## gas-phase dissociative ionization e⁻ + Ti(NCO)(NMe2)3 → Ti(NMe2)3 + NCO⁺ + 2 e⁻
B2GP-PLYP-D3(BJ)//ωB97X-D3(BJ) results
remark: not checked against measurements
thermodynamic threshold energy at 0 K: 17.04 eV

## gas-phase dissociative ionization e⁻ + MoO2H(iPr-amd) → Mo(O)H(iPr-amd) + O⁺ + 2 e⁻, iPr-amd: N,N'-diisopropylacetamidinato
ωB97M-V//ωB97X-D3(BJ) results
remark: not checked against measurements; a ground state's spin is unsure
thermodynamic threshold energy at 0 K: 19.89 eV

## gas-phase ion-pair formation e⁻ + Si(CH2SiMe3)Cl3 → Si(CH2SiMe3)Cl2⁺ + Cl⁻ + e⁻
CCSD(T)//ωB97X-D3(BJ) results
remark: not checked against measurements
thermodynamic threshold energy at 0 K: 7.98 eV

## gas-phase dissociative ionization e⁻ + NbCl5(OMe2) → NbCl5⁺ + Me2O + 2 e⁻
ωB97M-V//ωB97X-D3(BJ) results
remark: not checked against measurements
thermodynamic threshold energy at 0 K: 10.99 eV

## the gas-phase dissociative electron attachment e⁻ + MgH(NEt2) → Mg(NEt2) + H⁻
r²SCAN-D4//ωB97X-D3(BJ) results
remark: not checked against measurements
thermodynamic threshold energy at 0 K: 2.20 eV

## gas-phase reaction e + La(NCO)3 → NCO⁺ + La(NCO)2 + 2e
CCSD(T)//ωB97X-D3(BJ) results
remark: not checked against measurements
thermodynamic threshold energy at 0 K: 16.93 eV

## dissociative ionization of gaseous Sn(C3H5)Cl3 by electron impact, giving the SnCl3⁺ cation, a neutral C3H5 radical and 2 outgoing electrons
CCSD(T)//ωB97X-D3(BJ) results
remark: not checked against measurements
thermodynamic threshold energy at 0 K: 10.98 eV

## gas-phase ion-pair formation e⁻ + PMe2(tBu) → PMe(tBu)⁺ + CH3⁻ + e⁻
B2GP-PLYP-D3(BJ)//ωB97X-D3(BJ) results
remark: not checked against measurements
thermodynamic threshold energy at 0 K: 10.39 eV

## the gas-phase dissociative ionization e⁻ + La(SiMe3)Cl2 → La(SiMe3)Cl + Cl⁺ + 2 e⁻
B2GP-PLYP-D3(BJ)//ωB97X-D3(BJ) results
remark: not checked against measurements
thermodynamic threshold energy at 0 K: 18.32 eV

## the gas-phase ion-pair formation e⁻ + Cr(C2H4)(CO)5 → Cr(C2H4)(CO)4⁻ + CO⁺ + e⁻
B2GP-PLYP-D3(BJ)//ωB97X-D3(BJ) results
remark: not checked against measurements; spin-contaminated
thermodynamic threshold energy at 0 K: 14.45 eV

## gas-phase dissociative electron attachment e⁻ + SbH2(OtBu) → SbH2 + OtBu⁻
B2GP-PLYP-D3(BJ)//ωB97X-D3(BJ) results
remark: not checked against measurements
thermodynamic threshold energy at 0 K: 0.96 eV

## gas-phase dissociative ionization e⁻ + Fe(C6H6)(C4H6) → Fe(C6H6) + 1,3-C4H6⁺ + 2 e⁻, ligand: butadiene
B2GP-PLYP-D3(BJ)//ωB97X-D3(BJ) results
remark: not checked against measurements; the double hybrid and the other functionals disagree
thermodynamic threshold energy at 0 K: 12.64 eV

## electron-impact cracking of Cr(CO)4(NH3) gas to Cr(CO)4⁺ + NH3 + 2e⁻
PBE0-D3(BJ)//ωB97X-D3(BJ) results
remark: not checked against measurements; a ground state's spin is unsure
thermodynamic threshold energy at 0 K: 8.26 eV

## the gas-phase dissociative electron attachment e⁻ + SnCl2(OEt) → SnCl(OEt) + Cl⁻
CCSD(T)//ωB97X-D3(BJ) results
remark: not checked against measurements
thermodynamic threshold energy at 0 K: -1.80 eV

## gas-phase ion-pair formation e⁻ + Co(vtms)(CO)2(NO) → Co(vtms)(CO)(NO)⁻ + CO⁺ + e⁻, vtms: vinyltrimethylsilane
r²SCAN-D4//ωB97X-D3(BJ) results
remark: not checked against measurements; the double hybrid and the other functionals disagree
thermodynamic threshold energy at 0 K: 14.02 eV

## gas-phase dissociative ionization e⁻ + PdCl2(cod) → PdCl(cod) + Cl⁺ + 2 e⁻, cod: 1,5-cyclooctadiene
B2GP-PLYP-D3(BJ)//ωB97X-D3(BJ) results
remark: not checked against measurements
thermodynamic threshold energy at 0 K: 15.91 eV

## gas-phase dissociative electron attachment e⁻ + WCl4(OiPr)2 → WCl4(OiPr)⁻ + OiPr
B2GP-PLYP-D3(BJ)//ωB97X-D3(BJ) results
remark: not checked against measurements
thermodynamic threshold energy at 0 K: 0.71 eV

## gas-phase dissociative ionization e⁻ + Ti(OEt)2 → Ti(OEt)⁺ + OEt + 2 e⁻
CCSD(T)//ωB97X-D3(BJ) results
remark: not checked against measurements; a structure keeps a stray imaginary mode
thermodynamic threshold energy at 0 K: 11.19 eV

## the gas-phase dissociative ionization e⁻ + AlMe2(hmds) → AlMe2 + hmds⁺ (rearranged) + 2 e⁻, hmds: bis(trimethylsilyl)amido
ωB97M-V//ωB97X-D3(BJ) results
remark: not checked against measurements
thermodynamic threshold energy at 0 K: 10.54 eV

## gas-phase dissociative electron attachment e⁻ + NbPhCl4 → NbPhCl3 + Cl⁻
B2GP-PLYP-D3(BJ)//ωB97X-D3(BJ) results
remark: not checked against measurements
thermodynamic threshold energy at 0 K: -0.28 eV

## the gas-phase dissociative electron attachment e⁻ + SeCl(OSiMe3) → SeCl⁻ + OSiMe3
PBE0-D3(BJ)//ωB97X-D3(BJ) results
remark: not checked against measurements
thermodynamic threshold energy at 0 K: 0.42 eV

## dissociative attachment process e + SbH2(NiPr2) → H + SbH(NiPr2)⁻ in the gas phase
CCSD(T)//ωB97X-D3(BJ) results
remark: not checked against measurements
thermodynamic threshold energy at 0 K: 1.43 eV

## gas-phase dissociative ionization e⁻ + MnCp(C2H4)(CO)2 → Mn(C2H4)(CO)2⁺ + Cp + 2 e⁻
B2GP-PLYP-D3(BJ)//ωB97X-D3(BJ) results
remark: not checked against measurements; the double hybrid and the other functionals disagree
thermodynamic threshold energy at 0 K: 11.50 eV

## gas-phase dissociative electron attachment e⁻ + Se(OH)(OtBu) → Se(OH)⁻ + OtBu
B2GP-PLYP-D3(BJ)//ωB97X-D3(BJ) results
remark: not checked against measurements
thermodynamic threshold energy at 0 K: 0.83 eV

## gas-phase ion-pair formation e⁻ + Sc(tBu)Cl2 → Sc(tBu)Cl⁺ + Cl⁻ + e⁻
B2GP-PLYP-D3(BJ)//ωB97X-D3(BJ) results
remark: not checked against measurements
thermodynamic threshold energy at 0 K: 7.64 eV

## gas-phase dissociative electron attachment e⁻ + YCl3(NMe3) → YCl3⁻ + NMe3
r²SCAN-D4//ωB97X-D3(BJ) results
remark: not checked against measurements
thermodynamic threshold energy at 0 K: 0.11 eV

## gas-phase dissociative electron attachment e⁻ + Zr(OMe)4(PH3) → Zr(OMe)3(PH3)⁻ (as loosely held pieces) + OCH3
B2GP-PLYP-D3(BJ)//ωB97X-D3(BJ) results
remark: not checked against measurements
thermodynamic threshold energy at 0 K: 4.62 eV

## the gas-phase dissociative ionization e⁻ + TaCl5(PH3) → TaCl5 + PH3⁺ + 2 e⁻
CCSD(T)//ωB97X-D3(BJ) results
remark: not checked against measurements
thermodynamic threshold energy at 0 K: 10.45 eV

## the gas-phase dissociative ionization e⁻ + WOCl4(AsH3) → WOCl4 + AsH3⁺ + 2 e⁻
CCSD(T)//ωB97X-D3(BJ) results
remark: not checked against measurements; some of this molecule's thresholds have a large triples correction
thermodynamic threshold energy at 0 K: 10.02 eV

## the gas-phase ion-pair formation e⁻ + ZnCpMe → ZnCp⁺ + CH3⁻ + e⁻
CCSD(T)//ωB97X-D3(BJ) results
remark: not checked against measurements
thermodynamic threshold energy at 0 K: 10.55 eV

## gas-phase dissociative ionization e⁻ + AlMe2(NMe2) → AlMe2 + NMe2⁺ (rearranged) + 2 e⁻
r²SCAN-D4//ωB97X-D3(BJ) results
remark: not checked against measurements
thermodynamic threshold energy at 0 K: 9.77 eV

## gas-phase reaction e + Ge(GeH3)Cl3 → GeH3⁺ + GeCl3 + 2e
CCSD(T)//ωB97X-D3(BJ) results
remark: not checked against measurements
thermodynamic threshold energy at 0 K: 10.93 eV